{"compound": "rhombohedral La8O5N3", "space_group": "R-3m", "method": "r²SCAN", "average atomic basin volume of lanthanum from Bader analysis [Å³]": 20.6, "average atomic basin volume of oxygen from Bader analysis [Å³]": 13.9, "average atomic basin volume of nitrogen from Bader analysis [Å³]": 15.7}
{"compound": "trigonal CsTlMo2O8", "space_group": "P-3m1", "method": "r²SCAN", "molybdenum 4d occupation number per atom": 3.4, "mean energy of the filled molybdenum 4d states measured from the valence band edge [eV]": -3.10, "oxygen 2p occupation number per atom": 4.8, "mean energy of the filled oxygen 2p states measured from the valence band edge [eV]": -1.48}
{"compound": "tetragonal LaTiN2", "space_group": "P4/nmm", "method": "r²SCAN", "ħω_p (intraband, unscreened) [eV]": 3.64, "lowest of the three principal unscreened plasma energies [eV]": 3.38, "lowest bulk plasmon energy [eV]": 2.17, "interband threshold energy Eib [eV]": 0.42, "width of the transparent region above the plasmon frequency [eV]": 0.00, "plasmonic FOM (−Re ε/Im ε) at 633 nm": 0.53}
{"compound": "rhombohedral La2Pt6CuB", "space_group": "R-3m", "method": "r²SCAN", "mean Bader charge on lanthanum atoms [e]": 1.69, "mean Bader charge on platinum atoms [e]": -0.64, "mean Bader charge on copper atoms [e]": 0.11, "mean Bader charge on boron atoms [e]": 0.36}
{"compound": "hexagonal Sr2Ru12P7", "space_group": "P-6", "method": "r²SCAN", "minimum Ru–P interatomic distance [Å]": 2.20, "minimum Sr–P interatomic distance [Å]": 2.99}
{"compound": "CaAl2Si2O8", "space_group": "P21", "method": "r²SCAN + spin-orbit coupling", "valence-band spin splitting [meV]": 0.00, "spin splitting of the conduction band [meV]": 0.00}
{"compound": "orthorhombic Fe3Ni5", "space_group": "Cmmm", "method": "r²SCAN", "mean Bader charge on iron atoms [e]": 0.38, "mean Bader charge on nickel atoms [e]": -0.23}
{"compound": "monoclinic Cs2InAlSe4", "space_group": "C2", "method": "r²SCAN+rVV10", "ΔE_hull [meV per atom]": 36, "cohesive energy [eV per atom]": 3.58, "volumetric mass density [g/cm³]": 4.30}